indium gallium zinc oxide [R3m, No. 160], vanadium-for-indium substitution; r²SCAN; vanadium Bader net charge at a total defect charge of +2: 2.38 e; vanadium Bader net charge at a total defect charge of +1: 2.24 e; vanadium Bader net charge at a total defect charge of 0: 1.96 e
wurtzite zinc(II) oxide [P63mc, No. 186], vanadium-for-zinc substitution; r²SCAN; vanadium Bader net charge at a total defect charge of +3: 2.26 e; vanadium Bader net charge at a total defect charge of +2: 2.10 e; vanadium Bader net charge at a total defect charge of +1: 1.86 e